First-principles data

Formula & Space group & Theory & Mass density [g/cm^3] & Signed distance to the hull of all other phases (positive above) [meV per atom] & Cohesive energy E$_c$ [eV atom⁻¹] \\
\hline
tetragonal Sr$_2$SiB$_2$O$_7$ & No. 113 & r2SCAN & 4.19 & 55 & 6.39 \\